Computed values

(0001)-oriented rhombohedral CsPa3O8 surface (space group R-3m) by r2SCAN+rVV10 → surface energy 0.59 J/m²
(10-10)-oriented hexagonal BaZnSiO4 surface (space group P63) by r²SCAN → surface energy 0.99 J/m²
(20-1)-oriented monoclinic KNa11BiNb3O16 surface (space group Cm) by r²SCAN (remark: may be polar) → surface energy 0.80 J/m²
Fe3Al2Si3 (space group P-4n2), (110) surface by r²SCAN (remark: perhaps lowered by a distortion) → surface energy 1.90 J/m²